When a neutral O vacancy (site 2 of 3) in HfTi3O8 (C222) (36-atom cell) is calculated with PBEsol (remark: doubtful), the cell spin magnetic moment is 0.417 μB and the max. atomic spin moment ms is 0.064 μB.

When Sb at the Ge position in SnGeSi₂O₈ (C2) (1 out of 4) is calculated with PBEsol, the cell spin magnetic moment is 1 μB and the max. atomic spin moment ms is 0.192 μB.

We ran PBEsol on a neutral Al vacancy (next to 1 As and 3 P) in Al₂PAs (R3m) (in-plane biaxial strain of -1%, (0001) orientation (pseudocubic {111}), 28-atom simulation cell) (remark: doubtful: the moment doesn't fit the electron count, so bands are partly filled on this k-mesh) and found that its cell spin magnetic moment is 1.663 μB and its max. atomic spin moment ms is 0.141 μB.

We ran r2SCAN+rVV10 on a neutral Sb interstitial in MnSb2Se4 (P-1) (28-atom cell) (remark: not the ground state) and found that its cell spin magnetic moment is 19 μB and its max. atomic spin moment ms is 4.345 μB.

When a neutral N vacancy (next to 1 Al and 3 Ga) in GaAl₂N₃ (P3m1) (24-atom supercell) is calculated with PBE0 (remark: doubtful), the cell spin magnetic moment is 0.500 μB and the max. atomic spin moment ms is 0.072 μB.

We ran r2SCAN on Ta at the Hf position (site 1 of 2) in Hf₃ZrO₈ (P4̄m2) (doped with 16.7% tantalum) and found that its cell spin magnetic moment is 0.996 μB and its max. atomic spin moment ms is 0.712 μB.

When Hg at the Al position in GaAlPSb (P3m1) (doped with 11.1% mercury) is calculated with PBEsol (remark: doubtful), the cell spin magnetic moment is 0.030 μB and the max. atomic spin moment ms is 0.002 μB.

We ran SCAN on In at the Zn position in Mg₃Zn₂O₅ (I4/mmm) (doped with 25% indium) (remark: doubtful) and found that its cell spin magnetic moment is 0.280 μB and its max. atomic spin moment ms is 0.075 μB.

When a neutral Te vacancy in CsRbTeBr₆ (F4̄3m) (36-atom supercell) is calculated with PBE+D3, the cell spin magnetic moment is 2 μB and the max. atomic spin moment ms is 0.758 μB.

When Y at the Ca position in CaHF (F4̄3m) (1 out of 8) is calculated with PBEsol, the cell spin magnetic moment is 0.999 μB and the max. atomic spin moment ms is 0.321 μB.

We ran LDA on N at the O position (site 3 of 5) in In₂GeSiO₇ (Cm) (1 out of 21) and found that its cell spin magnetic moment is 1 μB and its max. atomic spin moment ms is 0.846 μB.

When Sn at the Al position in α-Al₂O₃ (R3̄c) (1 out of 16) is calculated with PBEsol, the cell spin magnetic moment is 0.933 μB and the max. atomic spin moment ms is 0.261 μB.